CH3 on N's site in free-standing monolayer h-BN | rev-vdW-DF2 (remark: one charge is never the lowest in HSE06 (negative U); such values missed their lab check) | transition level above valence band (+2/+1): -1.85 eV | transition level relative to the vacuum level (+2/+1): -7.82 eV | transition level above valence band (-1/-2): 4.31 eV | transition level relative to the vacuum level (-1/-2): -1.66 eV
cubic diamond (carbon), substitutional copper (CuC), net spin 2 μB at charge -1 and 1 μB at charge -2 | HISS (remark: this method missed its lab check) | transition level above valence band (-1/-2): 4.36 eV | transition level below conduction band (-1/-2): 1.66 eV
Si₂N₂O (disilicon dinitride oxide) in Cmc2₁, aluminum incorporated on the silicon sublattice (AlSi), net spin 1 μB at charge 0 and 0 μB at charge -1 | DD-r2SCAN | transition level above valence band (0/-1): 1.65 eV | transition level below conduction band (0/-1): 6.40 eV
HfZrO4 in P-1, Ge on Zr's site, an ordered alloy | r2SCAN with HSE06 band edges (remark: the host's gap may be too narrow; the carriers probably lie mostly on the host's atoms) | transition level above valence band (0/-2): 3.69 eV | transition level below conduction band (0/-2): 1.68 eV
2V_S (adjacent, on opposite sides of the layer) in free-standing monolayer 1T-ZrS₂ | rev-vdW-DF2 (remark: a shallow level, mostly set by the cell's size; depends on the cell's size; the same atoms are lower as another defect; such values missed their lab check) | transition level above valence band (+1/0): 0.96 eV | transition level below conduction band (+1/0): 0.18 eV | transition level relative to the vacuum level (+1/0): -5.64 eV
wurtzite GaN in P63mc, As on N's site, in its lowest form at each charge | DD-r2SCAN (remark: not checked against measurements) | transition level above valence band (+1/0): 0.65 eV | pressure coefficient of the transition level's height above the valence band (+1/0): 1 meV/GPa | pressure coefficient of the transition level's depth below the conduction band (+1/0): 37 meV/GPa [experiment: GaN (P63mc): defect level above the valence band 0.6 eV (for As, donor-like state, approximate value)]
monoclinic HfO2 in P21/c, interstitial N, net spin 0 μB at charge -1 and 1 μB at charge -2 | HISS (remark: one charge is never the lowest (negative U); this method missed its lab check) | transition level above valence band (-1/-2): 5.10 eV | transition level below conduction band (-1/-2): 1.48 eV
substitutional tungsten on the inner nitrogen sublattice of a free-standing WSi₂N₄ monolayer | dielectric-dependent range-separated hybrid r2SCAN (remark: such values missed their lab check) | transition level above valence band (+1/0): 0.71 eV | transition level below conduction band (+1/0): 2.55 eV | transition level relative to the vacuum level (+1/0): -5.08 eV | transition level above valence band (0/-1): 2.24 eV | transition level below conduction band (0/-1): 1.02 eV | transition level relative to the vacuum level (0/-1): -3.55 eV
extra Se atom on the surface of free-standing puckered monolayer GeSe | hybrid DFT (HSE06) (remark: one charge is never the lowest in HSE06 (negative U); such values missed their lab check) | transition level above valence band (0/-1): 1.63 eV | transition level below conduction band (0/-1): 0.28 eV | transition level relative to the vacuum level (0/-1): -3.48 eV
a vacancy of S in free-standing monolayer 1T-PtS2 | hybrid DFT (HSE06) (remark: such values missed their lab check) | transition level above valence band (+1/0): 0.54 eV | transition level below conduction band (+1/0): 2.15 eV | transition level relative to the vacuum level (+1/0): -6.48 eV | transition level above valence band (0/-1): 2.10 eV | transition level below conduction band (0/-1): 0.59 eV | transition level relative to the vacuum level (0/-1): -4.92 eV
Sb_S point defect in suspended monolayer 2H-MoS₂ | dielectric-dependent range-separated hybrid r2SCAN (remark: such values missed their lab check) | transition level above valence band (+1/0): 0.34 eV | transition level below conduction band (+1/0): 2.42 eV | transition level relative to the vacuum level (+1/0): -6.32 eV | transition level above valence band (0/-1): 1.26 eV | transition level below conduction band (0/-1): 1.50 eV | transition level relative to the vacuum level (0/-1): -5.40 eV
tetragonal perovskite lead titanium oxide, hafnium incorporated on the lead sublattice (HfPb) | hybrid DFT (HSE06) (remark: spin-orbit coupling matters here, and is left out; less sure for a partly filled d or f shell; the host's gap is unsure) | transition level above valence band (+2/+1): 2.65 eV | transition level below conduction band (+2/+1): 0.50 eV